Computed values

aqueous conversion of [Sc(NH2O)(H2O)5]²⁺ (distorted pentagonal bipyramidal, singlet, ligand bound by 1 O on N and 1 amine N) to [Sc(NH2O)(H2O)6]²⁺ (dodecahedral, singlet, ligand bound by 1 O on N and 1 amine N), balanced by liquid water; ligand, in any protonation state: hydroxylamine by ωB97M-V/SMD//B3LYP-D4 with no outer waters (remark: not checked against measurements) → change in standard Gibbs free energy at 25 °C 10.7 kJ/mol
aqueous conversion of [Ce(CH3O3S)(H2O)8]²⁺ (tricapped trigonal prismatic, doublet, ligand bound by 1 sulfuryl O) to [Ce(CH3O3S)(H2O)7]²⁺ (square antiprismatic, doublet, ligand bound by 1 sulfuryl O), balanced by liquid water; ligand, in any protonation state: methanesulfonate by ωB97M-V/SMD//B3LYP-D4 with no outer waters (remark: not checked against measurements) → change in standard Gibbs free energy at 25 °C -1.9 kJ/mol
aqueous conversion of [Ge(H2PO4)2(OH)3]⁻ (trigonal bipyramidal, singlet, ligand bound by 2 phosphoryl O, protonated at phosphoryl O ×4) to [Ge(HPO4)(H2PO4)(OH)2(H2O)]⁻ (trigonal bipyramidal, singlet, ligand bound by 2 phosphoryl O, protonated at phosphoryl O ×3), balanced by liquid water; ligand, in any protonation state: phosphate by r2SCAN-D4/SMD//B3LYP-D4 with no outer waters (remark: not checked against measurements) → change in standard Gibbs free energy at 25 °C 0.1 kJ/mol
the aqueous conversion of [Hf(C3H4O3)(H2O)6]²⁺ (dodecahedral, singlet, ligand bound by 1 alcohol O and 1 carboxyl O) to [Hf(C3H5O3)(OH)(H2O)5]²⁺ (dodecahedral, singlet, ligand bound by 1 alcohol OH and 1 carboxyl O, protonated at coordinated alcohol O), balanced by liquid water; ligand, in any protonation state: L-lactate by PBE0-D3(BJ)/SMD//B3LYP-D4 with no outer waters (remark: not checked against measurements) → change in standard Gibbs free energy at 25 °C 6.8 kJ/mol